Simulation summary

tetragonal CoNiSi₄ (P4/mmm), neutral Si vacancy (V_Si), 24-atom cell
functional: optB86b-vdW
density of states within about 0.4 eV of the Fermi level: 0.310 states/eV per atom

orthorhombic CsAlH₄
functional: AM05
remark: doubtful: it includes the strain energy of another functional's geometry
formation energy: -0.16 eV per atom
experimental value: CsAlH4 (phase not stated): formation enthalpy = -165 kJ/mol (298 K)